When SnVO3F in P21/c is calculated with r²SCAN+rVV10 (remark: the magnetic order is undecided), the magnetic moment is 0.33 μB per atom.
When the (100) Na2Se2O7 surface in C2/c is calculated with DFT (r2SCAN), the ionization energy is 7.86 eV.
When LiScSi in F-43m is calculated with DFT (r2SCAN), the magnetic moment is 0.00 μB per atom.
We ran DFT (r2SCAN) on Nb4Fe5Sb4 in P-43m and found that its bulk modulus is 160 GPa.
When HoTi2Al in I4/mmm is calculated with DFT (r2SCAN), the density is 5.77 g/cm³, the energy above competing phases is 72 meV/atom and the states at Fermi level is 0.85 per eV per atom.
When Ta6GeBi in P4/nmm is calculated with DFT (r2SCAN), the density is 14.63 g/cm³, the energy above competing phases is 64 meV/atom, the cohesive energy is 6.84 eV/atom and the states at Fermi level is 0.48 per eV per atom.
We ran DFT (r2SCAN) on CsSrBr3 in Pnma and found that its shear modulus is 7 GPa and its Young's modulus is 19 GPa.
We ran PBEsol+DMFT at 600 K, paramagnetic on AlNb2O6 in P42/mnm (double counting: following, bands: pbesol, kelvin: 600) and found that its paramagnet's gap by DMFT is 0.0 eV, its paramagnet's largest lasting local moment along one axis by DMFT is 0.33 μB and its largest instantaneous local moment along one axis by DMFT is 1.40 μB.
We ran r²SCAN+rVV10 on ScAg3GaBi3 in P4mm and found that its volume is 24.4 Å³ per atom.
When Na2Fe2F7 in Imma is calculated with r²SCAN+U, the volume is 13.0 Å³ per atom.
We ran DFT (PBEsol) on Cr3Co2SiC in Fd-3m and found that its largest atomic moment is 0.67 μB, its magnetisation is 0.38 T, its size of the spin polarisation at Fermi level is 12 % and its lead of parallel spins over the best other order is 9 meV per magnetic atom.
When BiMoO3 in P1 is calculated with r²SCAN+rVV10, the formation energy is -1.72 eV per atom.
When the (010) V2SiO4 surface in Fddd is calculated with DFT (r2SCAN), the surface energy is 0.91 J/m².
When Cu2SnPS4F in P21/c (non-spin-polarized) is calculated with r²SCAN+rVV10, the density is 4.20 g/cm³ and the cohesive energy is 3.86 eV/atom.
When FeBi in P63/mmc is calculated with r²SCAN+rVV10, the formation energy is 0.35 eV per atom.
When Fe3CoAl4 in P4/mmm (j: 0.65, double counting: fixed, bands: pbesol, kelvin: 600) is calculated with PBEsol+DMFT at 600 K with J = 0.65 eV and a fixed double counting, paramagnetic, the paramagnet's gap by DMFT is 0.0 eV, the mass enhancement by DMFT is 2.53, the electronic heat capacity coefficient γ by DMFT, per formula unit is 59.5 mJ/(mol K²), the paramagnet's largest lasting local moment along one axis by DMFT is 1.05 μB and the largest instantaneous local moment along one axis by DMFT is 1.87 μB.
We ran r²SCAN+DMFT at 600 K with J = 0.1 eV and a fixed double counting, paramagnetic on NiPd5Te in P4/mmm (j: 0.1, double counting: fixed, bands: r2scan, kelvin: 600) and found that its paramagnet's gap by DMFT is 0.0 eV, its paramagnet's largest lasting local moment along one axis by DMFT is 0.81 μB and its largest instantaneous local moment along one axis by DMFT is 1.02 μB.
We ran r²SCAN+rVV10 on Mg2Ti(CN2)N2 in Pm and found that its volume is 10.1 Å³ per atom.
We ran r²SCAN+rVV10 on Sc3Se5 in C2/m and found that its density is 4.63 g/cm³, its energy above competing phases is 67 meV/atom and its cohesive energy is 5.05 eV/atom.
We ran DFT (r2SCAN) on Sr3IrO5 in P-1 and found that its density is 6.72 g/cm³, its energy above competing phases is 21 meV/atom, its cohesive energy is 5.33 eV/atom and its states at Fermi level is 0.21 per eV per atom.
When GaCrMoTe4 in P3m1 is calculated with r²SCAN+rVV10, the volume is 27.4 Å³ per atom.
We ran r²SCAN+rVV10 on TeSeO4 in Pmc21 and found that its formation energy is -0.93 eV per atom.
When PtAl4Ge5 in Cmmm is calculated with DFT (r2SCAN), the density is 5.30 g/cm³, the energy above competing phases is 46 meV/atom, the cohesive energy is 4.20 eV/atom and the states at Fermi level is 0.20 per eV per atom.
We ran r²SCAN+rVV10 on Co2NbMoS6 in C2/m and found that its formation energy is -0.89 eV per atom.
We ran derived from the RPA on formation and cohesion (on r²SCAN's orbitals) on Hf3NbH8 in Pm-3m and found that its formation energy per H atom by the RPA is -0.53 eV.
We ran DFT (r2SCAN) on LiMgCr6GaC3 in P3m1 and found that its volume is 12.6 Å³ per atom.
We ran DFT (r2SCAN) on Sr2LaSi in P21/c and found that its density is 3.46 g/cm³, its energy above competing phases is 30 meV/atom, its cohesive energy is 3.44 eV/atom and its states at Fermi level is 0.60 per eV per atom.
When Ti3MnFe2N in Fd-3m is calculated with DFT (PBEsol), the bulk modulus is 227 GPa.
We ran r²SCAN+rVV10 on AlWO5 in P-1 and found that its density is 6.57 g/cm³, its energy above competing phases is 74 meV/atom and its cohesive energy is 6.24 eV/atom.
When TeS7 in P21 is calculated with r²SCAN+rVV10, the volume is 28.0 Å³ per atom.
We ran r²SCAN+rVV10 on TlInO4H2 in R-3m and found that its shear modulus is 31 GPa and its Young's modulus is 88 GPa.
When BiScO2 in Fmm2 is calculated with r²SCAN+rVV10, the density is 7.05 g/cm³, the energy above competing phases is 81 meV/atom, the cohesive energy is 5.76 eV/atom and the states at Fermi level is 0.06 per eV per atom.